an unsupported 5-cation-layer (111) slab cleaved from ferroelectric o-HfO<sub>2</sub> (Pca21) (polar axis along c, 1 NH<sub>3</sub> adsorbed on each surface per 45 Å² cell) was studied in one-shot HSE06 on r2SCAN+rVV10 orbitals and geometries (remark: not checked against measurements; includes the effect of the field from its faces' net charge), where its slab energy in excess of the bulk crystal and free NH<sub>3</sub> at 0 K, divided by the total area of both surfaces equals 0.921 J/m^2, its ΔE vs. bulk m-phase (P21/c) and free NH<sub>3</sub> at 0 K equals 330.2 meV per cation and its adsorption energy per NH<sub>3</sub> relative to the bare film (negative if favorable) equals -1.221 eV.

an unsupported 6-cation-layer (001) slab cleaved from ferroelectric o-Hf<sub>0.5</sub>Zr<sub>0.5</sub>O<sub>2</sub> (Pca21) (polar axis: c, cation order: alternating Hf/Zr planes, substitution: 2 F for one O, substitutions per face: 1 per 26 Å² cell, face labels: by as-cut polarization) was studied in LDA on r2SCAN+rVV10 geometries (remark: not checked against measurements; the film left that phase as it relaxed, and what it became depends on the search), where its excess energy normalised to surface area, averaged over both sides, taking the crystal and free HF and H<sub>2</sub>O at 0 K as zero equals 0.089 J/m^2, its energy with respect to the bulk monoclinic (P21/c) phase and isolated HF and H<sub>2</sub>O molecules at 0 K equals 68.4 meV per cation and its vacuum-level shift on going from the negatively to the positively polarised face equals -0.16 eV.

an unsupported 6-cation-layer (001) slab cleaved from ferroelectric o-ZrO<sub>2</sub> (Pca21) ([001] polar axis, fluorine replacing oxygen 2 for 1, 1 O replaced per 27 Å² on each face, face polarity from the unrelaxed cut) was studied in r2SCAN on r2SCAN+rVV10 geometries (remark: not checked against measurements; the film left that phase as it relaxed, and what it became depends on the search), where its excess energy normalised to surface area, averaged over both sides, taking the crystal and free HF and H<sub>2</sub>O at 0 K as zero equals -0.257 J/m^2, its energy with respect to the bulk monoclinic (P21/c) phase and isolated HF and H<sub>2</sub>O molecules at 0 K equals -21.3 meV per cation and its vacuum-level shift on going from the negatively to the positively polarised face equals 0.00 eV.